Computed values

P$_2$I$_4$NH$_3$ (P1, #1) by r²SCAN+D4 → formation energy from the elements -0.17 eV atom⁻¹
RbSbS3 (P21) by HSEsol → formation energy from the elements -0.59 eV atom⁻¹
Pd$_2$Li$_9$O$_4$F$_5$ (Immm, #71) by r²SCAN+rVV10 → formation energy from the elements -2.34 eV atom⁻¹
Bi$_2$Mg$_2$Ba$_2$O (I4/mmm, #139) by r²SCAN+rVV10 → formation energy from the elements -1.38 eV atom⁻¹